{"compound": "face-centered cubic gold", "system": "Co_{Au}–v_{Au}, ground-state configuration along the migration path", "method": "RPBE", "remark": "a rival form or path lies close; the same calculation in PBEsol missed its lab check", "relaxation volume [Å³]": -12.7}
{"compound": "BN", "space_group": "F-43m", "system": "O on N's site, in its lowest form at each charge", "method": "r²SCAN", "remark": "not checked against measurements", "defect relaxation volume in charge state +1 at E_F = E_VBM [Å³]": 0.5, "trace of the relaxation volume tensor for q = +1, E_F at the CBM [Å³]": 1.0, "linear strain dependence of the formation energy under in-plane biaxial tension on (001), defect charge +1, Fermi level pinned at the valence band edge [meV/%]": -19, "dE_f/dε (uniaxial stress ∥ [110], tensile ε > 0, q = +1, E_F = E_VBM) [meV/%]": -10}
{"compound": "4H-silicon carbide", "space_group": "P6_3mc", "system": "Cl_{C}–F_{i}, lowest-energy configuration for each charge state", "method": "DD-r²SCAN", "remark": "not checked against measurements", "defect relaxation volume in charge state +2 at E_F = E_VBM [Å³]": 17.4, "trace of the relaxation volume tensor for q = +2, E_F at the CBM [Å³]": 18.4, "linear strain dependence of the formation energy under in-plane biaxial tension on (001), defect charge +2, Fermi level pinned at the valence band edge [meV/%]": -539, "lowest slope of formation energy vs. tensile strain among defect orientations, uniaxial stress along [100], charge +2, Fermi level at the valence band maximum [meV/%]": -235, "maximum strain derivative of the defect formation energy over orientations, uniaxial tension along [100], charge state +2, Fermi level at the VBM [meV/%]": -174}
{"compound": "wurtzite zinc oxide", "space_group": "P6_3mc", "system": "Co_{Zn} defect, lowest-energy configuration for each charge state", "method": "r²SCAN", "remark": "not checked against measurements", "defect relaxation volume in charge state +1 at E_F = E_VBM [Å³]": 1.2, "trace of the relaxation volume tensor for q = +1, E_F at the CBM [Å³]": 2.9, "linear strain dependence of the formation energy under in-plane biaxial tension on (001), defect charge +1, Fermi level pinned at the valence band edge [meV/%]": -25, "lowest slope of formation energy vs. tensile strain among defect orientations, uniaxial stress along [100], charge +1, Fermi level at the valence band maximum [meV/%]": -10, "maximum strain derivative of the defect formation energy over orientations, uniaxial tension along [100], charge state +1, Fermi level at the VBM [meV/%]": 0}
{"compound": "theta-aluminum oxide", "system": "F_{O} defect, lowest-energy configuration for each charge state", "method": "DD-r²SCAN", "remark": "not checked against measurements", "defect relaxation volume in charge state -1 at E_F = E_VBM [Å³]": 6.3, "trace of the relaxation volume tensor for q = -1, E_F at the CBM [Å³]": -0.9, "linear strain dependence of the formation energy under in-plane biaxial tension on (001), defect charge -1, Fermi level pinned at the valence band edge [meV/%]": -239, "dE_f/dε (uniaxial stress ∥ [100], tensile ε > 0, q = -1, E_F = E_VBM) [meV/%]": -29}
{"compound": "Al3 Ru2", "space_group": "I4/mmm", "system": "Cl_{i} defect", "method": "r²SCAN", "relaxation volume in a 245-site supercell [Å³]": 21.9, "distance from the point-defect atom to the closest aluminum atom [Å]": 2.17, "Bader charge of the Cl defect atom [e]": -1.05}
{"compound": "rhodium metal", "space_group": "Fm-3m", "system": "Pt_{Rh} defect", "method": "r²SCAN", "remark": "the same calculation in PBEsol missed its lab check", "relaxation volume [Å³]": 1.5, "slope of the defect formation energy versus biaxial strain in the (111) plane (tensile positive) [meV/%]": -40, "dE_f/dε (uniaxial stress ∥ [100], tensile ε > 0) [meV/%]": -10}
{"compound": "monoclinic ZrO2", "space_group": "P21/c", "system": "vacancy of O next to a vacancy of O, in its lowest form at each charge", "method": "DD-r²SCAN", "remark": "not checked against measurements", "defect relaxation volume in charge state -1 at E_F = E_VBM [Å³]": -0.2, "trace of the relaxation volume tensor for q = -1, E_F at the CBM [Å³]": -0.6}
{"compound": "copper", "space_group": "Fm-3m", "system": "I–vacancy complex, I adjacent to 12 Cu", "method": "r²SCAN", "remark": "rough, from a coarse k-mesh", "relaxation volume [Å³]": 16.4}
{"compound": "scandium trialuminide", "space_group": "Pm-3m", "system": "Ru substituting for Al at the (111) antiphase boundary, fault vector 1/2[1-10]", "method": "r²SCAN (VASP)", "relaxation volume far from the fault [Å³]": -3.0}
{"compound": "carbon", "space_group": "Fd-3m", "system": "Be_{i} defect, ground-state configuration along the migration path", "method": "GGA-PBEsol", "remark": "the same calculation in r2SCAN missed its lab check", "defect relaxation volume in charge state +2 at E_F = E_VBM [Å³]": 6.3, "trace of the relaxation volume tensor for q = +2, E_F at the CBM [Å³]": 7.9}
{"compound": "InGaZnO4", "space_group": "P2/m", "system": "vacancy of In next to a vacancy of O, with its cations ordered, in its lowest form at each charge", "method": "HSEsol", "remark": "not checked against measurements", "relaxation volume of the defect with charge 0 [Å³]": 3.5}
{"compound": "baddeleyite-type HfO2", "system": "Tc-on-Hf substitution, energetically preferred configuration in each charge state", "method": "r²SCAN", "remark": "not checked against measurements", "relaxation volume of the defect with charge 0 [Å³]": -0.7}
{"compound": "trinickel silicide", "space_group": "Pm-3m", "system": "diffusion of interstitial B, rate-limiting transition state for 3D diffusion, B adjacent to 4 Ni", "method": "r²SCAN", "remark": "rough, from a coarse k-mesh", "relaxation volume [Å³]": 12.3}
{"compound": "vanadium trialuminide", "space_group": "I4/mmm", "system": "Va_{Al} defect, TiAl3 prototype (D022), site multiplicity 2, site point group 4/mmm", "method": "r²SCAN", "relaxation volume in a 108-site supercell [Å³]": -2.3}
{"compound": "2H-aluminum nitride", "system": "Cr_{i} defect, ground-state configuration along the migration path", "method": "r²SCAN", "remark": "not checked against measurements", "relaxation volume of the defect with charge 0 [Å³]": 8.3}
{"compound": "germanium", "space_group": "Fd-3m", "system": "bismuth replacing germanium at the intrinsic stacking fault on the (111) plane, 0 charge state, its own carrier present, heavy-doping regime", "method": "r²SCAN (VASP)", "relaxation volume far from the fault [Å³]": 23.1}
{"compound": "nickel monosilicide", "space_group": "Pnma", "system": "F_{i} defect, another low site, F takes a site of Si and pushes that atom out, F next to 1 Si and 2 Ni, host Si displaced off the lattice sites, 0.64 Å from the nearest ideal Si site", "method": "r²SCAN", "remark": "rough, from a coarse k-mesh", "relaxation volume [Å³]": 13.1}
{"compound": "WSi2", "space_group": "I4/mmm", "system": "interstitial Cl", "method": "r²SCAN", "relaxation volume in a 225-site supercell [Å³]": 25.7, "distance from the point-defect atom to the closest silicon atom [Å]": 2.19, "Bader charge of the Cl defect atom [e]": -1.23}
{"compound": "nickel disilicide", "space_group": "Fm-3m", "system": "In_{Ni} defect", "method": "GGA-PBEsol", "remark": "not checked against measurements", "relaxation volume [Å³]": 25.1, "slope of the defect formation energy versus biaxial strain in the (001) plane (tensile positive) [meV/%]": -144, "dE_f/dε (uniaxial stress ∥ [100], tensile ε > 0) [meV/%]": -42}
{"compound": "magnesium oxide", "space_group": "Fm-3m", "system": "F_{O}–v_{Mg}, lowest-energy configuration for each charge state", "method": "HSEsol", "remark": "not checked against measurements", "relaxation volume of the defect with charge 0 [Å³]": 1.6}
{"compound": "zinc-blende ZnS", "space_group": "F-43m", "system": "v_{Zn} defect, lowest-energy configuration for each charge state", "method": "DD-r²SCAN", "remark": "not checked against measurements", "relaxation volume of the defect with charge 0 [Å³]": 1.1, "lowest (most negative or least positive) strain derivative of the formation energy among defect orientations, (001) biaxial tension, q = 0 [meV/%]": -41, "largest (most positive or least negative) strain derivative of the formation energy among defect orientations, (001) biaxial tension, q = 0 [meV/%]": 70, "rate of change of the formation energy with uniaxial-stress tensile strain along [110], q = 0, lowest value over orientations [meV/%]": -21, "maximum ∂E_form/∂ε over orientations, uniaxial tension along [110] with lateral relaxation, charge state 0 [meV/%]": 66}
{"compound": "rhombohedral perovskite LAO", "system": "v_{La}–v_{O}, lowest-energy configuration for each charge state", "method": "HSEsol", "remark": "rough, as the host's stress is far from linear; not checked against measurements", "relaxation volume of the defect with charge 0 [Å³]": -0.6}
{"compound": "wurtzite gallium nitride", "system": "W_{Ga} defect, lowest-energy configuration for each charge state", "method": "HSE", "remark": "not checked against measurements", "defect relaxation volume in charge state +1 at E_F = E_VBM [Å³]": 5.2, "trace of the relaxation volume tensor for q = +1, E_F at the CBM [Å³]": 11.3, "linear strain dependence of the formation energy under in-plane biaxial tension on (001), defect charge +1, Fermi level pinned at the valence band edge [meV/%]": -159, "dE_f/dε (uniaxial stress ∥ [100], tensile ε > 0, q = +1, E_F = E_VBM) [meV/%]": -54}
{"compound": "monoclinic gallium(III) oxide", "system": "Cu_{Ga} defect, lowest-energy configuration for each charge state", "method": "HSE", "remark": "not checked against measurements", "defect relaxation volume in charge state +1 at E_F = E_VBM [Å³]": 0.9, "trace of the relaxation volume tensor for q = +1, E_F at the CBM [Å³]": 8.3}
{"compound": "rutile tin dioxide", "space_group": "P4_2/mnm", "system": "v_{O} defect, lowest-energy configuration for each charge state", "method": "DD-r²SCAN", "remark": "not checked against measurements", "defect relaxation volume in charge state +1 at E_F = E_VBM [Å³]": 0.8, "trace of the relaxation volume tensor for q = +1, E_F at the CBM [Å³]": 9.4}
{"compound": "Al3Zr", "space_group": "I4/mmm", "system": "off-center F on Al's site, the 4e Al site, D023 structure", "method": "r²SCAN", "relaxation volume in a 200-site supercell [Å³]": 3.8, "distance from the point-defect atom to the closest aluminum atom [Å]": 1.85, "Δr(F), displacement of the defect atom from the site centre [Å]": 1.23, "Bader charge of the F defect atom [e]": -0.98}
{"compound": "3C-gallium phosphide", "system": "v_{Ga} defect, lowest-energy configuration for each charge state", "method": "DD-r²SCAN", "remark": "not checked against measurements", "defect relaxation volume in charge state -2 at E_F = E_VBM [Å³]": -9.9, "trace of the relaxation volume tensor for q = -2, E_F at the CBM [Å³]": -4.2, "linear strain dependence of the formation energy under in-plane biaxial tension on (001), defect charge -2, Fermi level pinned at the valence band edge [meV/%]": 64, "lowest slope of formation energy vs. tensile strain among defect orientations, uniaxial stress along [110], charge -2, Fermi level at the valence band maximum [meV/%]": 10, "maximum strain derivative of the defect formation energy over orientations, uniaxial tension along [110], charge state -2, Fermi level at the VBM [meV/%]": 53}
{"compound": "α-quartz silica", "system": "S_{O} defect, lowest-energy configuration for each charge state", "method": "r²SCAN", "remark": "not checked against measurements", "defect relaxation volume in charge state +1 at E_F = E_VBM [Å³]": 12.3, "trace of the relaxation volume tensor for q = +1, E_F at the CBM [Å³]": 27.2}
{"compound": "nickel monoaluminide", "space_group": "Pm-3m", "system": "v_{Al} defect", "method": "r²SCAN", "relaxation volume in a 216-site supercell [Å³]": -5.5, "distance from the vacancy to the nearest Ni atom [Å]": 2.45}
{"compound": "Al2 Ca1", "space_group": "Fd-3m", "system": "v_{Al} defect", "method": "r²SCAN", "relaxation volume in a 192-site supercell [Å³]": -0.7, "distance from the vacancy to the nearest Al atom [Å]": 2.86}
{"compound": "lanthanum disilicide", "space_group": "I4_1/amd", "system": "C_{i} defect", "method": "r²SCAN", "relaxation volume in a 216-site supercell [Å³]": 15.1, "distance from the point-defect atom to the closest silicon atom [Å]": 1.74, "Bader charge of the C defect atom [e]": -2.62}